Calculated properties

r2SCAN gives Mg₂Si₅N₈ in Cc a formation energy of -1.27 eV per atom.

r2SCAN gives MgVBe₂ in P4/mmm a formation energy of 0.19 eV per atom.

r2SCAN+rVV10 gives SbTe3 in C2 a formation energy of -0.08 eV per atom.

r2SCAN+rVV10 gives Fe₂Ga₂Te₅ in Pmmn a formation energy of -0.14 eV per atom.

r2SCAN gives SrMg₄O₅ in Cmc2₁ a formation energy of -2.90 eV per atom.

r2SCAN predicts that TbH3 in Fm-3m has a formation energy of -0.65 eV per atom.

r2SCAN+rVV10 predicts that InAlO3 in P21/c has a formation energy of -2.54 eV per atom.

r2SCAN+rVV10 gives CuSnP in P3̄m1 a formation energy of -0.04 eV per atom.

r2SCAN predicts that CrGa4Ge in C2 has a formation energy of 0.02 eV per atom.

r2SCAN+rVV10 predicts that Mg2Fe2Se5 in C2/m has a formation energy of -0.79 eV per atom.

r2SCAN predicts that Ag(HF)(NO₃) in P2₁2₁2₁ has a formation energy of -0.67 eV per atom.

r2SCAN predicts that Ir₂SiO₆ in Pnma has a formation energy of -1.42 eV per atom.

r2SCAN+U predicts that Sr₂CrTiO₆ in P4/mmm has a formation energy of -3.04 eV per atom.

r2SCAN+rVV10 gives RuIr2O7 in C2221 a formation energy of -0.93 eV per atom.

r2SCAN+rVV10 gives RuIrSe₄ in P2₁/m a formation energy of -0.43 eV per atom.

r2SCAN gives YNi₂Au₃ in P3̄m1 a formation energy of -0.31 eV per atom.

r2SCAN predicts that pyrochlore Y₂Ru₂O₇ has a formation energy of -2.46 eV per atom.

r2SCAN gives Ga₃Ge₂ in C2 a formation energy of 0.06 eV per atom.

r2SCAN predicts that Sc₃InN₄ in Cmmm has a formation energy of -1.59 eV per atom.

r2SCAN gives SrSb₂Te₄ in P2₁/m a formation energy of -0.64 eV per atom.

r2SCAN+U predicts that Li₂Co(PO₄)F in Pnma has a formation energy of -2.48 eV per atom.

r2SCAN+rVV10 gives GaAlS3 in I41/amd (no spin) a formation energy of -0.97 eV per atom.

r2SCAN+rVV10 gives K7P3 in R-3m a formation energy of -0.39 eV per atom.

r2SCAN predicts that MoMnSi in Pnma has a formation energy of -0.36 eV per atom.

r2SCAN gives Pr₃Lu₃CrSbTe in P6̄ a formation energy of -0.69 eV per atom.

r2SCAN predicts that Ga2ZrO5 in P2/c has a formation energy of -2.67 eV per atom.

r2SCAN predicts that CuZn₂O₃ in P6₃/mmc has a formation energy of -1.22 eV per atom.

As measured, B2O3 (hexagonal, P3121) has a formation enthalpy of -1272 kJ/mol. r2SCAN+rVV10 gives B₂O₃ in R3 a formation energy of -2.50 eV per atom.

r2SCAN+rVV10 predicts that AgTiIO6 in P312 has a formation energy of -1.29 eV per atom.

r2SCAN predicts that SrCu₂S₂ in I4₁/amd has a formation energy of -1.08 eV per atom.

r2SCAN predicts that ScAlSiO₅ in Pbca has a formation energy of -3.32 eV per atom.

r2SCAN gives ScRuSn₂ in P3̄m1 a formation energy of -0.22 eV per atom.